Calculated properties

Compound	Space group	System	Theory	Minimum Zn–Se distance at maximum stress among atoms that are neighbors in the unstrained crystal [Å]	Length of the longest original Zn–Se bond at the stress maximum [Å]
SeZn	F-43m, No. 216	fully relaxed (111)[11-2] shear deformation	r²SCAN	2.43	2.63